Calculated properties

r2SCAN+rVV10 predicts that a (001)-oriented ferroelectric KNbO3 film (P4mm) sandwiched between short-circuited VN(001) electrodes (16 cation planes thick, ending in NbO2 below and KO above, rock-salt VN strained to fit the film, started as one domain, polarized away from the top interface, planes counted from the interface that the polarization points away from) (remark: not checked against measurements) has an avg. cation Bader charge, cation plane no. 13 of 0.83 e, an avg. cation Bader charge, cation plane no. 14 of 2.82 e, an avg. cation Bader charge, cation plane no. 15 of 0.83 e and an avg. cation Bader charge, cation plane no. 16 of 2.44 e.

r2SCAN+rVV10 gives a polar tetragonal (P4mm) PbZr0.5Ti0.5O3(001) slab between the (001) faces of two short-circuited platinum electrodes (16 cation planes thick, ending in (Zr,Ti)O2 below and PbO above, ordered alloy, fcc Pt strained to fit the film, abrupt single-domain model, polarized toward the top interface, planes counted from the interface that the polarization points away from) (remark: not checked against measurements) an avg. cation Bader charge, cation plane no. 13 of 2.46 e, an avg. cation Bader charge, cation plane no. 14 of 1.40 e, an avg. cation Bader charge, cation plane no. 15 of 2.46 e and an avg. cation Bader charge, cation plane no. 16 of 1.12 e.

r2SCAN+rVV10 predicts that a polar tetragonal (P4mm) BaTiO3(001) slab between the (001) faces of two short-circuited platinum electrodes (17 cation planes thick, ending in TiO2, fcc Pt strained to fit the film, abrupt single-domain model, with Nb in place of all the outermost cations at its top interface, polarized toward the top interface, reached by spontaneous reversal from the opposite polarity, planes counted from the interface that the polarization points away from) (remark: not checked against measurements) has an avg. cation Bader charge, cation plane no. 13 of 2.28 e, an avg. cation Bader charge, cation plane no. 14 of 1.56 e, an avg. cation Bader charge, cation plane no. 15 of 2.28 e, an avg. cation Bader charge, cation plane no. 16 of 1.58 e and an avg. cation Bader charge, cation plane no. 17 of 2.57 e.